Computed values

amorphous Al2O3 on amorphous InGa3Zn2O8, Al atom (bonded to 4 O at 1.71 to 1.86 Å; 1.9 Å from the defect's centre; 0.4 Å into the amorphous InGa3Zn2O8 from the interface) at N on O's site with added H (charge +6; 1.6 Å into the amorphous InGa3Zn2O8 from the interface) in a stack
functional: HSE06 ΔSCF
remark: atoms' shifts narrowly missed their lab check; one small model of the interface; includes a wider rearrangement of the stack; an unsure alignment; the frozen core made Al's shifts 12% off in test molecules
Al 2p core-level shift relative to the same atom in the defect-free structure: 1.41 eV

sandwich of non-crystalline Al$_2$O$_3$ between tungsten (110) slabs enriched in oxygen by 6.2 atoms per nm², Al atom (bonded to 3 O at 1.73 to 1.78 Å and 1 N at 1.84 Å; bonded to the added N; 3.0 Å into the amorphous Al2O3 from the electrode's outer plane) at N on O's site (1.2 Å outside the electrode's outer plane) in a stack
functional: LAK ΔSCF on r²SCAN geometries
remark: atoms' shifts narrowly missed their lab check; one small model of the interface; the stack has a lower, rebuilt form; the frozen core made Al's shifts 12% off in test molecules
Al 2p core-level shift relative to the same atom in the defect-free structure: -0.68 eV